Computed values

We ran DFT-r2SCAN on Ca₂Ir₂AlSn₃ in Cm and found that its imaginary part of the interband dielectric function at 3 eV is 12 and its imaginary part of the interband dielectric function at 5 eV is 7.3. We ran r2SCAN shifted to the HSE06 gap on Dy4Zr3O12 in P-1 (remark: 4f levels left out) and found that its photon energy at which the direct absorption coefficient reaches 1 μm⁻¹ is 5.97 eV, its theoretical absorption onset relative to the band gap is 0.15 eV, its photon energy at which the direct absorption coefficient reaches 10 μm⁻¹ is 6.31 eV, its coefficient of direct absorption for 589 nm light is 0.00 per μm and its limiting efficiency of a 0.5-micrometre-thick solar cell based on the direct absorption spectrum is 0.0 %. We ran DFT-r2SCAN on Pd2Ag4Au3 in C2/m and found that its stiffness matrix element C46 is 3.5 GPa. We ran DFT-r2SCAN on SrCa₃Ag₄ in Pmm2 and found that its colour parameter L* is 85, its CIE a* is 1, its color parameter b* is 1 and its chroma (C*ab) is 2. We ran DFT-HSE06 on CrAsSe in P2₁3 and found that its theoretical direct band gap is 1.88 eV. We ran DFT-r2SCAN on BaAu₁₁Zn in C2/m and found that its maximum ρλ over the transport axes is 20.1 ×10⁻¹⁶ Ω m². When Pd₂PtGa in P4/mmm is calculated with DFT-r2SCAN, the main component Vzz of the EFG tensor at Pd is -4.65 ×10²¹ V/m², the Pd-site field-gradient asymmetry parameter is 0.35, the magnitude of e²qQ/h at the Pd site is 74.2 MHz, the maximum palladium nuclear quadrupole resonance (NQR) frequency is 21.8 MHz, the main component Vzz of the EFG tensor at Ga is 0.73 ×10²¹ V/m² and the Ga-site field-gradient asymmetry parameter is 0.00. When Rb₂ZrS₃ in Cmcm is calculated with r2SCAN+rVV10 shifted to the HSE06 gap, the theoretical absorption onset relative to the band gap is 0.03 eV, the photon energy at which the direct absorption coefficient reaches 10 μm⁻¹ is 2.86 eV, the coefficient of direct absorption for 589 nm light is 0.00 per μm and the limiting efficiency of a 0.5-micrometre-thick solar cell based on the direct absorption spectrum is 9.7 %.